DFT results

* low-density a-InGaZnO₄ (ρ = 5.53 g/cm³), O atom (bonded to 2 In and 1 Ga; to 3 In and 1 Ga without the defect; 2.33 Å from the defect) at interstitial H (charge -1; as a hydroxyl; nearest metals Zn at 2.4 Å, Ga at 2.5 Å, In at 2.5 Å, In at 2.8 Å and Ga at 3.2 Å): LAK on r2SCAN geometries (remark: such values missed their lab check; a learned potential made the glass; metals trap two of the electrons, and in HSE06 such forms are almost never as stable as charge +1; includes a lasting rearrangement of the glass) quadrupole coupling C_Q of ¹⁷O 2.39 MHz
* B2 AlRh: optB88-vdW//rev-vdW-DF2 (remark: not checked against measurements) harmonic free energy of formation at 200 °C -1.053 eV/atom, harmonic free energy of formation at 300 °C -1.049 eV/atom, harmonic free energy of formation at 400 °C -1.044 eV/atom
* breakdown of CCHC(O)CHCC already adsorbed on molybdenum (110) into CCCHCO* and CHC*: optB88-vdW//rev-vdW-DF2 (remark: not checked against measurements) reaction energy (each species adsorbed separately) -0.39 eV
* silanol-terminated SiO₂(101) in the α-cristobalite structure, αOH = 4.9 OH/nm² (single silanols only), reaction O-AlMe(OiPr)* → O-AlHMe* + Me2C=O (β-hydride elimination; following O-H* + AlMe2(OiPr) → O-AlMe(OiPr)* + CH4; the grafted Al is bonded to one O and one OH of the surface), 1.63 nm² surface cell: transition-state theory on ωB97M-V//r2SCAN+rVV10 (remark: not checked against measurements; a higher saddle may lie on the way; the products lie above the transition state) log10 of the rate constant of crossing the barrier in s⁻¹ (100 °C) -18.4, log10 of the rate constant of crossing the barrier in s⁻¹ (200 °C) -11.6, log10 of the rate constant of crossing the barrier in s⁻¹ (300 °C) -7.2, log10 of the rate constant of crossing the barrier in s⁻¹ (400 °C) -4.1
* gas-phase reaction SeH(OMe) → SeH2 + HCHO: transition-state theory on PBE0-D3(BJ)//ωB97M-V (remark: not checked against measurements) log10 of the high-pressure rate constant in s⁻¹ (200 °C) -14.7, log10 of the high-pressure rate constant in s⁻¹ (300 °C) -10.0, log10 of the high-pressure rate constant in s⁻¹ (400 °C) -6.6
* amorphous indium gallium zinc oxide with an atomic ratio of In:Ga:Zn = 1:3:2, Ga atom (bonded to 4 O; 3.63 Å from the defect) at interstitial H (charge +1; as a hydroxyl; nearest metals Ga at 2.3 Å, Zn at 2.4 Å, Ga at 3.3 Å, Zn at 3.3 Å and Zn at 3.4 Å): LAK on r2SCAN geometries (remark: such values missed their lab check; a learned potential made the glass) quadrupole coupling C_Q of ⁷¹Ga -9.6 MHz
* isolated gold adatom on an unsupported 2H-WSe₂ monolayer: dielectric-dependent range-separated hybrid r2SCAN (remark: such values missed their lab check) transition level above valence band (+1/0) 0.38 eV, transition level below conduction band (+1/0) 2.19 eV, transition level relative to the vacuum level (+1/0) -5.38 eV, transition level above valence band (0/-1) 1.90 eV, transition level below conduction band (0/-1) 0.68 eV, transition level relative to the vacuum level (0/-1) -3.87 eV
* amorphous In-Ga oxide (In:Ga = 1:1), Ga atom (bonded to 4 O; 3.23 Å from the defect) at interstitial H (charge -1; as a hydroxyl; nearest metals Ga at 2.4 Å, Ga at 2.4 Å, Ga at 2.6 Å, In at 2.9 Å and In at 3.1 Å): LAK on r2SCAN geometries (remark: such values missed their lab check; a learned potential made the glass; it may ionize in a larger cell; metals trap two of the electrons, and in HSE06 such forms are almost never as stable as charge +1; includes a lasting rearrangement of the glass) quadrupole coupling C_Q of ⁷¹Ga 41.4 MHz
* reaction Ti(N(CH3)2)2Cl* → Ti(N(CH3)2)2* + Cl* on N/Ti-terminated TiN(100): r2SCAN+rVV10//rev-vdW-DF2 (remark: the same calculation in rev-vdW-DF2 missed its lab check) activation barrier from the adsorbed reactant 1.00 eV
* gas-phase reaction AsMe2(SiMe3) → AsMe2 + SiMe3: CCSD(T)//PBE0-D3(BJ) bond dissociation enthalpy at 298 K 278.6 kJ/mol
* diamond (C), substitutional Rh atom: DD-RSH-CAM emission width at 300 K (hole capture at charge 0) 0.43 eV
* gas-phase dissociative ionization e⁻ + Nb(NtBu)Br3 → NbBr3 + NtBu⁺ (rearranged) + 2 e⁻: PBE0-D3(BJ)//ωB97X-D3(BJ) (remark: not checked against measurements; the double hybrid and the other functionals disagree) thermochemical threshold energy at 0 K 11.43 eV